First-principles data

CaIr2In9 in P6/mmm by r²SCAN -> energy of formation -0.3 eV/atom